Simulation summary

MgTe4Zn3 (space group I-42m) by r2SCANh => net magnetization 0.00 Bohr magnetons per atom
Ni2RhS4 (space group Imma) by r2SCAN+rVV10 (remark: the magnetic order is undecided) => net magnetization 0.03 Bohr magnetons per atom
N4ScTi4 (space group I4/m) by r2SCAN => net magnetization 0.00 Bohr magnetons per atom
Ge3Ni5 (space group C2/c) by r2SCAN => net magnetization 0.00 Bohr magnetons per atom